First-principles data

SrRhSi (P4/nmm) / r2SCAN+rVV10 / electronic density of states at the Fermi level N(E_F) 0.43 per eV per atom
V3PdAg (I4mm) / r²SCAN / electronic density of states at the Fermi level N(E_F) 0.79 per eV per atom
HfZn (Cmcm) / r²SCAN / electronic density of states at the Fermi level N(E_F) 0.77 per eV per atom
BaAuIn2Si (I4mm) / r²SCAN / electronic density of states at the Fermi level N(E_F) 0.31 per eV per atom
AgZn2Ga (Imm2) / r²SCAN / electronic density of states at the Fermi level N(E_F) 0.29 per eV per atom
Ti3RuS6 (R-3) / r²SCAN / electronic density of states at the Fermi level N(E_F) 0.52 per eV per atom
Ca12MgZn5 (Immm) / r²SCAN / electronic density of states at the Fermi level N(E_F) 0.98 per eV per atom
K8Li3Cr4O16 (P1) / r2SCAN+U / electronic density of states at the Fermi level N(E_F) 0.29 per eV per atom
ScV6Sn4 (R-3m) / r²SCAN / electronic density of states at the Fermi level N(E_F) 0.45 per eV per atom
La6BiP2S3 (C2/m) / r2SCAN+rVV10 / electronic density of states at the Fermi level N(E_F) 0.37 per eV per atom
CuGa4Al (I4/mcm) / r²SCAN / electronic density of states at the Fermi level N(E_F) 0.30 per eV per atom
Ca2Ni3RuSi4 (P-4m2) / r²SCAN / electronic density of states at the Fermi level N(E_F) 0.42 per eV per atom
BaAgIn3 (Cmcm) / r²SCAN / electronic density of states at the Fermi level N(E_F) 0.42 per eV per atom
Mg2TiIr2 (Cmmm) / r²SCAN / electronic density of states at the Fermi level N(E_F) 0.31 per eV per atom
SnVS3 (Pnma) / r2SCAN+rVV10 / electronic density of states at the Fermi level N(E_F) 0.40 per eV per atom
YIrSn (P-62m) / r²SCAN / electronic density of states at the Fermi level N(E_F) 0.67 per eV per atom
Mn2Co2Pd2GaAl (P-4m2) / r²SCAN / electronic density of states at the Fermi level N(E_F) 0.26 per eV per atom
Pt / r²SCAN / electronic density of states at the Fermi level N(E_F) 1.92 per eV per atom
FeRhPd (I4mm) / r²SCAN / electronic density of states at the Fermi level N(E_F) 0.57 per eV per atom
La8RuAu2C (P-1) / r²SCAN / electronic density of states at the Fermi level N(E_F) 0.80 per eV per atom
Zr12In3Ga (P4/mmm) / r²SCAN / electronic density of states at the Fermi level N(E_F) 0.70 per eV per atom
TiCrSb (Pnma) / r²SCAN / electronic density of states at the Fermi level N(E_F) 0.28 per eV per atom
Ba4LuMn3O12 (R-3m) / r2SCAN+U / electronic density of states at the Fermi level N(E_F) 0.51 per eV per atom
hexagonal Mn3Ge (P6_3/mmc) / r²SCAN / electronic density of states at the Fermi level N(E_F) 0.59 per eV per atom